When NiAs-type MoN (+4.5% shear deformation between [1-100] and [11-20]) is calculated with DFT-PBE, the density of states within about 0.2 eV of the Fermi level is 0.477 states/eV per atom and the mean Fermi velocity is 6.927 10⁵ m/s.
We ran DFT-PBEsol on Cu2PF (R-3m, No. 166) (pressure: 2 GPa) and found that its density of states within about 0.2 eV of the Fermi level is 0.311 states/eV per atom and its mean Fermi velocity is 6.055 10⁵ m/s.
When Si5CGe4 (I-4m2, No. 119) (biaxially strained by +2% in the (001) plane) is calculated with vdW-DF-C09 (remark: doubtful), the density of states within about 0.2 eV of the Fermi level is 0.070 states/eV per atom.
We ran DFT-r2SCAN on Pb2NCl (R-3m, No. 166) and found that its density of states within about 0.2 eV of the Fermi level is 0.086 states/eV per atom.
We ran DFT-PBE on VO2 (Fm-3m, No. 225) and found that its density of states within about 0.2 eV of the Fermi level is 0.622 states/eV per atom, its mean Fermi velocity is 1.497 10⁵ m/s, its spin polarisation near the Fermi level is 100 % and its largest spin moment on one atom is 1.013 μB.
Measurements on Ti (P63/mmc) find a Young's modulus of 107 GPa (in tension). Measurements on Ti (α (hcp), P63/mmc) find a shear modulus of 42 GPa (polycrystal, 298 K). When Ti (Fm-3m, No. 225) is calculated with r²SCAN+rVV10, the density of states within about 0.2 eV of the Fermi level is 1.553 states/eV per atom, the mean Fermi velocity is 3.524 10⁵ m/s, the shear modulus (Hill average) is 39.43 GPa, the Young's modulus (Hill average) is 106.2 GPa, the elastic constant C11 is 138.8 GPa and the elastic constant C12 is 104.2 GPa.
When PtNi3GeSi3 (Pm) is calculated with DFT-PBE, the density of states within about 0.2 eV of the Fermi level is 0.312 states/eV per atom.
When PtMoSeTe3 (P3m1, No. 156) is calculated with DFT (LDA), the density of states within about 0.2 eV of the Fermi level is 0.427 states/eV per atom.
We ran PBE+D3(BJ) on CuSb2GaTe5 (P3m1) and found that its density of states within about 0.2 eV of the Fermi level is 0.297 states/eV per atom.
When CrWN2 (Pmm2) (+1.5% shear strain between [010] and [001]) is calculated with DFT-PBE (remark: doubtful), the density of states within about 0.2 eV of the Fermi level is 0.648 states/eV per atom, the mean Fermi velocity is 3.240 10⁵ m/s, the energy relative to the unstrained cell is 1.491 meV/atom and the shear stress is 3.409 GPa.
We ran DFT-PBE on SnGe (R-3m) (+2.25% uniaxial strain along [11-20]) and found that its density of states within about 0.2 eV of the Fermi level is 0.062 states/eV per atom, its energy relative to the unstrained cell is 3.108 meV/atom and its uniaxial stress, positive in tension is 1.540 GPa.
When EuAl4 (I4/mmm, No. 139) is calculated with r²SCAN+rVV10 (remark: doubtful), the density of states within about 0.2 eV of the Fermi level is 0.330 states/eV per atom and the spin polarisation near the Fermi level is 31.24 %.
When OsFeNi6 (C2/m, No. 12) (biaxially strained by +1.5% in the (001) plane) is calculated with DFT-PBE, the density of states within about 0.2 eV of the Fermi level is 1.170 states/eV per atom, the spin polarisation near the Fermi level is -17.43 %, the largest spin moment on one atom is 2.943 μB, the energy relative to the unstrained cell is 5.270 meV/atom and the mean in-plane stress, positive in tension is 4.708 GPa.
We ran AM05 on cubic V3Si (biaxially strained by -3% in the (111) plane) and found that its density of states within about 0.2 eV of the Fermi level is 1.284 states/eV per atom, its energy relative to the unstrained cell is 23.23 meV/atom and its mean in-plane stress, positive in tension is -11.20 GPa.
We ran r²SCAN+rVV10 on HfMoSTe3 (P3m1, No. 156) and found that its density of states within about 0.2 eV of the Fermi level is 0.256 states/eV per atom.
We ran SCAN on Ni2SSe (P-6m2, No. 187) and found that its density of states within about 0.2 eV of the Fermi level is 0.599 states/eV per atom and its mean Fermi velocity is 3.845 10⁵ m/s.